Simulation summary

At the RPBE//rev-vdW-DF2 level, SiH₃Cl/IrSi(011) (b < a < c setting, Si-terminated) with 8.9 Cl/nm² preadsorbed (1.57 nm² cell) (remark: the same calculation in rev-vdW-DF2 missed its lab check on clean surfaces) shows a ΔE_ads (negative for stable adsorption) of 0.28 eV.
According to HISS, Ga at the As site near the cation-terminated In₀.₅Ga₀.₅As(001) interface with Al₂O₃ on top (5.0 Å into the In0.5Ga0.5As from interface 1, the upper cation-terminated (001) face of In0.5Ga0.5As against Al2O3, at a site bonded to 2 Ga + 2 In) (remark: one site in one model; shallow levels aren't counted) has an equilibrium trap charge state with the Fermi level at E_v of In₀.₅Ga₀.₅As of 0.00 e and an equilibrium charge state with E_F at the conduction band edge of In₀.₅Ga₀.₅As of -1 e.
At the r²SCAN with half a core hole level, an O atom (of a hydroxyl; neighbours Ga at 1.85 Å (which has 4 O), Zn at 2.00 Å (4 O), Zn at 2.32 Å (5 O); H at 1.002 Å; 1.0 Å from the defect) at interstitial H (charge +1; as a hydroxyl; nearest metals Zn at 2.2 Å, Ga at 2.5 Å, Zn at 2.5 Å, Zn at 2.9 Å and Ga at 3.0 Å) in amorphous GaZnO_x (Ga/Zn = 1/2) (remark: such values missed their lab check; a learned potential made the glass) shows an E_onset(with defect) − E_onset(without defect) for the same atom's O K-edge absorption of 1.94 eV and an O K-edge absorption centroid shift relative to the same atom without the defect of 1.25 eV.
At the r²SCAN-D4/SMD//B3LYP-D4 level, the aqueous cleavage of the Si-Si bond of Si(OH)3-SiH2CH3 (a cluster model of carbon-doped silicon) by water (3 further explicit waters, in pure water, associative path) (remark: this method missed its lab check) shows a Gibbs free energy barrier at 25 °C (largest rise from the reactants or any preceding minimum) of 115.6 kJ mol⁻¹ and a per-bond log10 TST rate (rate in s⁻¹) in water alone at T = 25 °C of -7.5.
According to r²SCAN on r²SCAN+rVV10 geometries, an In atom (in C2H6In; bonded to 2 C, and to 2 O of the surface) of the adsorbed product of the step O-H* + InMe3 → O-InMe2* + CH4 on hydroxylated monoclinic HfO2(-111), with 2.3 terminal OH, 2.3 bridging OH and 2.3 H2O per nm² (coverage 0.76 per nm²) (remark: the product may have lower forms) has a Q_Bader of In (ground state) of 1.44 e, a Bader charge of In with the core hole (hole charge included) of 1.84 e and an adsorbate Bader electron gain in the core-hole state (overstates charge transfer) of 0.21.
According to r2SCAN, the tantalum interstitial in hexagonal titanium diboride (TiB₂) (space group P6/mmm) (remark: not checked against measurements; may not be converged with the cell's size; it pushes an atom of Ti off its site) has a solution energy of Ta relative to bulk Ta of 11.67 eV.
According to DD-RSH-CAM, Ru on Zr's site in ZrSiO4 (space group I41/amd) (remark: less sure for a partly filled d or f shell; a charge may not be stable; the carriers may be the host's own) has a (2-/4-) defect level above the top of the valence band of 7.70 eV and a (2-/4-) defect level below the bottom of the conduction band of 0.29 eV.
According to HSE06 (partly with r²SCAN force constants) + T-matrix, interstitial H in α-Ga2O3 (space group R-3c) (charge +1) (remark: not checked against measurements; the defect's scattering is probably a little low; a charged defect's resonance can depend on the cell's size) has a lowest phonon resonance frequency (sharp or broad resonance) in the scattering phase shifts of 4.1 THz.
At the PBEsol + Kubo-Greenwood level, randomly distributed substitutional Si on Fe sites in tetragonal iron disilicide (FeSi₂) (space group P4/mmm) (6.2 per 100 lattice sites, or 19% of the Fe sites, begun with parallel moments, atoms at rest, averaged over directions, two spin channels in parallel) (remark: spin mixing could raise it; the true value may be far higher, owing to localization; the host has few or slow carriers, so it may be off severalfold; a cell changed shape, which a film might not allow) shows a ρ_res of 276 μΩ-cm and a ratio of residual resistivity ρ_0 to defect content of 44 μΩ cm per % of sites.
According to PW6B95-D3(BJ)//ωB97X-D3(BJ), the encounter complex of the gas-phase O transfer Mo(CH₂CHCHCH₂)₂ + N₂O → MoO(CH₂CHCHCH₂)₂ + N₂ (triplet) (remark: not checked against measurements) has a relative enthalpy at 298 K (vs. separated reactants) of -27.3 kJ mol⁻¹.
According to RPBE ΔSCF on r²SCAN+rVV10 geometries, a Ga atom (in ClGa; bonded to Cl, and to 3 Co of the surface) of reacted GaCl3 (split into ClGa (on Co) and 2 × Cl (on Co)) on bare Co(0001) (coverage 1.19 per nm²) (remark: its lab check passed, but had no case like this; its calibration, in a metal, may not carry over; other products may be lower) has a BE(Ga 2p3/2) relative to the Fermi edge with single-line experimental calibration of 1116.60 eV.
At the r²SCAN+rVV10 on r²SCAN geometries level, the recoil ejection of O from the surface of clean wurtzite ZnO(101̄0) surface (kick along the outward normal to the O atom, which has 4 O-Zn bonds to the surface and lies 0.99 Å below the highest atom, 1.34 nm² cell at 0 K) (remark: not checked against measurements) shows a single-point removal energy of neutral O with no geometry optimization of 6.99 eV.